DFT results

Formula; Space group; System; Theory; Remark; Result; experiment
Ba₃O₉Ti₂Zr; Amm2; pressure: 12 GPa; r2SCAN; doubtful; orientationally averaged effective hole mass (harmonic average) 1.362 m_e; -
Pt4Co4Al; I4/mmm; -; r2SCAN; -; total magnetic moment per atom 1.0 μB/atom; -
Fe₃Ge; Pm3̄m; uniaxial strain ∥ [001]: -2%; LDA; -; total magnetic moment per atom 1.4 μB/atom; unstrained Fe3Ge (cubic L1_2 (ε1), Pm-3m): saturation moment per atom = 1.65 μB (0 K)
Au5SnSb; P4/mmm; -; SevenNet-0 (machine-learned potential); -; V/N 21 Å3/atom; -
As₂Ga₃InSb₂; P3m1; -; AM05; -; formation energy from the elements -0.2 eV per atom; -
Mn₄N; Pm3̄m; uniaxial strain ∥ [111]: +0.8%; PBEsol+DMFT; -; "largest screened d-shell local moment in the paramagnetic phase 3.054 μ_B; max. d-shell μ_inst 3.387 μ_B"; -
Sr3RhC3P2N; Pm; -; HSE06; -; formation energy from the elements -0.3 eV per atom; -
Al₄Ge₂La₂Ni; I4/mmm; +2.4% (100) biaxial strain, out-of-plane dimension fixed; r2SCAN; -; "mean NN distance 2.710 Å; minimum first-shell coordination distance d_min of La 3.107 Å; maximum distance from La to its first-shell neighbors 3.364 Å"; -
CaS₂Sn; R3̄m; -; PET-OMat-S+D3(BJ) (machine-learned potential); -; relative energy vs. P4/mmm ordering 34.76 meV/atom; -
Ge₂NpRh₂; I4/mmm; uniaxially strained by +4.5% along [001], zero transverse strain; PBEsol+SOC; -; "D(E) averaged from about 0.2 eV below to about 0.2 eV above EF 1.498 states/eV per atom; largest on-site spin moment 3.393 μ_B; maximum absolute local orbital moment 3.339 μ_B"; -
AsBrCl₂Mn₃; Pm; -1.5% isotropic strain within the (010) plane; r2SCAN; -; total magnetic moment per atom 2.1 μB/atom; -
ordered NiS₀.₅Se₀.₅; P4₂/mcm; -; SCAN; -; D(E) averaged from about 0.4 eV below to about 0.4 eV above EF 0.578 states/eV per atom; -
BaSrRu2O6; P3m1; -; r2SCAN; -; "density 6.130 g cm⁻³; mean NN distance 2.125 Å; a 5.671 Å; lattice parameter c 5.087 Å; mean bond length between the Sr site and its 3 nearest neighbours 2.590 Å"; -
Ba₂HfSb₄Zr; P2/m; -; r2SCAN; -; formation energy from the elements -1.0 eV per atom; -
Fe2Ni; P-3m1; -3% biaxial strain in the (11-20) plane, other dimensions held; PBEsol; doubtful; "spin polarization near the Fermi level -16.71 %; ΔE vs. the undeformed cell 27.45 meV/atom"; -
PdTlSe; C2/m; -; r2SCAN; -; "density 8.577 g cm⁻³; mean NN distance 2.621 Å; a 13.49 Å; unit-cell parameter b 3.732 Å; lattice parameter c 5.999 Å; conventional unit cell angle β 91.83 °"; -